1. TaMoN$_2$ (P$\bar{3}$m1, No. 164): PET-OMat-S (machine-learned potential) Voigt–Reuss–Hill shear modulus 205.1 GPa, Young's modulus (Voigt–Reuss–Hill average) 512.7 GPa, stiffness matrix element C11 523.4 GPa, stiffness matrix element C12 214.4 GPa, stiffness matrix element C13 226.8 GPa, stiffness matrix element C33 724.4 GPa
2. Sc$_3$In$_2$N$_5$ (C2/m, No. 12): PET-OMAD-S (machine-learned potential) Voigt–Reuss–Hill shear modulus 115.5 GPa, Young's modulus (Voigt–Reuss–Hill average) 287.1 GPa
3. LiCuS (P4$_2$/mmc, No. 131): PET-OMat-S (machine-learned potential) Voigt–Reuss–Hill shear modulus 32.78 GPa, Young's modulus (Voigt–Reuss–Hill average) 85.01 GPa, stiffness matrix element C11 110.3 GPa, stiffness matrix element C12 42.41 GPa, stiffness matrix element C13 52.58 GPa, stiffness matrix element C33 111.4 GPa
4. HfNb2VO8 (Pmmm): PET-OMat-S (machine-learned potential) Voigt–Reuss–Hill shear modulus 77.21 GPa, Young's modulus (Voigt–Reuss–Hill average) 205.5 GPa, highest zone-center phonon frequency of the computed cell 795.3 cm-1, Poisson's ratio (Hill) 0.331, polycrystalline longitudinal sound velocity 7.022 km/s, polycrystalline transverse sound velocity 3.530 km/s